First-principles data

## the gas-phase dissociative electron attachment e⁻ + Ti(OMe) → Ti + OCH3⁻
r2SCAN-D4//ωB97X-D3(BJ) results
remark: not checked against measurements; a ground state's spin is unsure
thermodynamic threshold energy at 0 K: 3.14 eV

## Ru(0001) (clean surface), reaction C2F3O2* → C2F3O* + O* at a full inhibitor layer of CF3COOH (bound by CF3COOH → C2O2F3* + ½ H2; 6.3 per nm²), 1.57 nm² supercell
transition-state theory on rev-vdW-DF2//r2SCAN+rVV10 results
remark: r2SCAN+rVV10 missed its lab check on layers' densities and losses; the products may lie far above their lowest places
log10 of the reverse rate constant in s⁻¹ at 250 °C: 9.8

## complexation reaction [Si(OH)4] + C2H5NO2 ⇌ [Si(C2H4NO2)(OH)3] + H2O in aqueous medium, ligand, in any protonation state: acetohydroxamate
ωB97M-V/C-PCM//B3LYP-D4 with no outer waters results
remark: not checked against measurements, and ωB97M-V/SMD's mean absolute error on binding constants is 8.1 log units
log10(Keq) at T = 25 °C: -2.2

## thermal ALD of Al3Sc on Al/Sc-terminated Al3Sc(111) from ScCp2Cl, then AlH3(N(CH3)3), doses: 10 Pa for 2 s then 100 Pa for 10 s, with 5 s purges
a mean-field microkinetic model on optB88-vdW//rev-vdW-DF2 (worse than guessing on published processes) results
remark: this model missed its lab check; the model has no sink for the precursor's carbon, so any that stays limits growth; some by-products' volatility is assumed; saturation is unsure, as dense layers rebuild the surface; the cycles deposit an excess of the co-reactant's metal, off the film's composition, with solid Al4C3 favoured; may be a numerical spike
net number of Al atoms deposited per unit area per cycle at 300 °C: 1.2e+07 atoms/nm²
net number of Sc atoms deposited per unit area per cycle at 300 °C: 0.18 atoms/nm²

## iridium (111) surface with adsorbed PF3, surface cell area 1.03 nm²
RPBE//rev-vdW-DF2 results
integral adsorption energy per adsorbate at 1.0 nm⁻² (negative if bound): -1.33 eV
integral adsorption energy per adsorbate at 1.9 nm⁻² (negative if bound): -1.32 eV
integral adsorption energy per adsorbate at 2.9 nm⁻² (negative if bound): -1.31 eV
integral adsorption energy per adsorbate at 3.9 nm⁻² (negative if bound): -1.33 eV
integral adsorption energy per adsorbate at 4.8 nm⁻² (negative if bound): -0.95 eV
integral adsorption energy per adsorbate at 5.8 nm⁻² (negative if bound): -0.60 eV

## rs-ZnO with 16.7 cation% Na and 16.7 cation% Al, σ = 0, single SQS configuration, Zn32Na8Al8O48
LDA results
remark: not checked against measurements
a-axis length: 4.205 angstrom

## zinc-blende ZnSe [F-43m], Ni on Zn's site, with the pure elements as reservoirs
r2SCAN with HSE06 band edges results
remark: not checked against measurements
formation energy with the Fermi level at midgap: 1.44 eV
stable charge state q at midgap EF: 0.00 e

## Ir adatom on freestanding h-BN monolayer with one B vacancy and 3 O substituents on its rim
r2SCAN+rVV10 results
remark: not checked against measurements
penetration barrier through the sheet from the landing site: 1.87 eV

## gas-phase DEA reaction C2H3 + e⁻ → C2H2 + H⁻, parent molecule: vinyl radical
r2SCAN-D4//ωB97X-D3(BJ) results
remark: not checked against measurements
thermodynamic threshold energy at 0 K: 1.13 eV

## a-In–Ga–Zn–O with cation ratio In:Ga:Zn = 2:2:1, O atom (bonded to 1 In and 2 Ga; 3.76 Å from the defect) at interstitial H (charge -1; as a hydroxyl; nearest metals Ga at 2.7 Å, In at 2.7 Å, In at 2.8 Å, In at 2.9 Å and In at 3.1 Å)
HSE06 on r2SCAN geometries results
remark: such values missed their lab check; a learned potential made the glass; metals trap two of the electrons, and in HSE06 such forms are almost never as stable as charge +1
¹⁷O quadrupolar coupling constant C_Q: 4.73 MHz

## methylated amorphous SiO2 as a model for SiOCH, with 2.8 Si–CH3 nm⁻² and 1.4 OH nm⁻², reaction Ru(acac)2(CO)2 → Ru(acac)2(CO)* + CO (Ru(acac)2(CO)2 = bis(acetylacetonato)dicarbonylruthenium) at a full inhibitor layer of (dimethylamino)trimethylsilane (bound by SiMe3(NMe2) + H* → SiC3H9* + C2H7N; 0.7 per nm²), 1.45 nm² supercell
r2SCAN+rVV10 results
remark: not checked against measurements; one patch of a glass that a learned potential made; the slab may have a lower form
apparent barrier (transition state vs. separated reactants): 1.29 eV
barrier height measured from the adsorbed state: 2.25 eV
ETS(inhibited) − ETS(uninhibited), each at its best site: 0.49 eV
ΔE, separated reactants → adsorbed products: 1.13 eV
overall reaction energy, separated reactants to separated products: 1.36 eV

## CH3CH2O_ads on rhodium (111)
r2SCAN+rVV10//rev-vdW-DF2 results
remark: the same calculation in rev-vdW-DF2 missed its lab check; the slab's lower magnetic state isn't used
formation energy relative to CH4(g), H2O(g) and H2(g): 1.19 eV

## gas-phase dissociative electron attachment e⁻ + Ta(SiMe3)F4 → Ta(SiMe3)F3 + F⁻
PBE0-D3(BJ)//ωB97X-D3(BJ) results
remark: not checked against measurements
thermodynamic threshold energy at 0 K: 2.75 eV

## Cu3Al [Pmmn], single Cu self-diffusion hop by the vacancy mechanism, 2.56 Å hop between equivalent Cu(4e) sites, fractional vector (0, 0.5, 0), a < b
RPBE + a wind-force scattering model results
remark: the same calculation in r2SCAN missed its lab check
K (= Z*w·ρ, j ∥ jump direction, negative along the electron flow): -115 μΩ·cm

## S⁻ formation from gas-phase RhS by electron attachment with loss of atomic Rh
r2SCAN-D4//ωB97X-D3(BJ) results
remark: not checked against measurements; a ground state's spin is unsure; an atom's spin-orbit lowering may be too small
thermodynamic threshold energy at 0 K: 1.68 eV

## (N2)_i in a-InGaO (In:Ga = 2:1), charge 0, as an N2 molecule, with N bonded to In at 2.58 Å, and N bonded to no metal
r2SCAN results
remark: a learned potential made the glass
distance between the two bonded nitrogen atoms: 1.095 angstrom
highest harmonic wavenumber of the defect with the host atoms frozen: 2373 cm^-1
average Bader effective charge of the N in question: -0.04 e

## CF3COOH adsorbed on a free monolayer of MoS2, coverage 0.72 per nm², intact
r2SCAN+rVV10 results
remark: not checked against measurements
E_slab+ads − E_slab − E_ads,free: -0.36 eV

## non-crystalline Ga2O3, O atom (bonded to 3 Ga; 2.46 Å from the defect) at interstitial H (charge +1; as a hydroxyl; nearest metals Ga at 2.3 Å, Ga at 2.4 Å, Ga at 2.4 Å, Ga at 2.8 Å and Ga at 3.0 Å)
r2SCAN results
remark: not checked against measurements; a learned potential made the glass; without the cell's charged background, about 0.2 eV higher per unit of positive charge; with the core hole its sign may differ
initial-state contribution to the O 1s binding energy shift from the average over O atoms in the defect-free film: -0.46 eV
O 1s BE shift (initial state only, same atom, defective minus pristine): 0.12 eV

## bare Al(111) slab, surface Al atom (bonded to 6 Al, and to C of the adsorbate; 0.6 Å above the adsorbate-free surface's top heavy atom) beside reacted InMe3 (split into C2H6In (on Al) and CH3 (on Al)), θ = 0.91 nm⁻²
r2SCAN ΔSCF on r2SCAN+rVV10 geometries results
remark: its lab check passed, but had no case like this; other products may be lower
Al 2p3/2 core-level binding energy (CLBE, Fermi-level reference, aligned to one measured peak): 72.56 eV
Al 2p3/2 BE shift from the substrate signal: -0.09 eV
initial-state contribution to the Al 2p3/2 core-level shift relative to the substrate peak: -0.16 eV
final-state term of ΔEB(Al 2p3/2) relative to the substrate peak: 0.07 eV

## adsorbed S atom on suspended monolayer GeS with the puckered, black-phosphorus-like structure
dielectric-dependent range-separated hybrid r2SCAN results
remark: the defect holds the carrier little better than the perfect sheet does; an unsure charge correction; a charge is only barely stable; such values missed their lab check
(+1/+2) double donor level above the valence band: 0.11 eV
(+1/+2) double donor level below the conduction band: 3.35 eV
charge-state transition energy E(+2/+1) on the absolute vacuum scale: -6.03 eV

## Mo(110) (clean surface), Mo(CO)6 adsorbed on a full inhibitor layer of butanal (bound by butanal → C4H7O* + ½ H2; 5.9 per nm²), 1.54 nm² supercell, gas pressure 10 Pa
transition-state theory on r2SCAN+rVV10 results
remark: not checked against measurements; with estimated vibrations
log10 of the equilibrium fractional coverage by the intact molecule at 250 °C, ignoring reactions: -8.5

## hydroxylated monoclinic ZrO2(-111) surface (4.5 bridging OH/nm²), surface O atom (bonded to H and Zr, and to Ru of the adsorbate; 0.4 Å above the adsorbate-free surface's top heavy atom) beside intact adsorbed RuO4, θ = 0.75 nm⁻²
HSE06 ΔSCF on r2SCAN+rVV10 geometries results
remark: its lab check passed, but had no case like this; a bond of the surface opens
oxygen 1s ionisation energy referred to the adsorbate-free surface's vacuum level after calibration against a single measured line: 536.14 eV
O 1s BE shift from the substrate signal: 1.51 eV

## Cu [Fm-3m], Zn on Cu's site at the top of the slip by 1/2[1-10] on (110)
RPBE on r2SCAN geometries results
remark: not checked against measurements
ΔE_seg (site adjacent to the fault plane, nearest position, negative = segregation favored): -0.050 eV

## cubic BAs [F-43m], La on B's site
DD-RSH-CAM results
nearest-neighbour La–As distance, charge state +1: 2.59 angstrom
off-center displacement of La (charge state +1): 0.92 angstrom
nearest-neighbour La–As distance, charge state 0: 2.66 angstrom
off-center displacement of La (charge state 0): 0.93 angstrom